Computed values

Within r2SCAN + Boltzmann transport, (10-10) surface of hexagonal close-packed ruthenium with one adsorbed silicon atom per surface cell (cut with its top layer 0.78 Å above the next, 92 Å² surface cell) (remark: this method missed its lab check) is found to have a complement of the specularity parameter, 1 - p (0 for specular scattering) of 0.686, a surface-scattering contribution to the resistivity–thickness product per surface, thick-film limit, averaged over current directions of 4.64 μΩ cm nm, an excess resistivity × film thickness per surface, thick-film limit, for current flow along [1-210] of 5.82 μΩ cm nm, an excess resistivity × film thickness per surface, thick-film limit, for current flow along [0001] of 3.45 μΩ cm nm, an effective diffuse-scattering area per defect of 21.4 Å² and a Δ(ρd) at 1 defect/nm², relative to the clean surface of 1.45 μΩ cm nm.

Within r2SCAN + Boltzmann transport, CsCl-type IrAl(110) with one adsorbed F atom per cell (101 Å² surface cell) (remark: this method missed its lab check on pure metals; a wider cell would probably scatter more) is found to have a complement of the specularity parameter, 1 - p (0 for specular scattering) of 0.260, a surface-scattering contribution to the resistivity–thickness product per surface, thick-film limit, averaged over current directions of 11.31 μΩ cm nm, an excess resistivity × film thickness per surface, thick-film limit, for current flow along [001] of 2.28 μΩ cm nm, an excess resistivity × film thickness per surface, thick-film limit, for current flow along [1-10] of 20.06 μΩ cm nm, an effective diffuse-scattering area per defect of 1.2 Å² and a Δ(ρd) at 1 defect/nm², relative to the clean surface of 0.53 μΩ cm nm.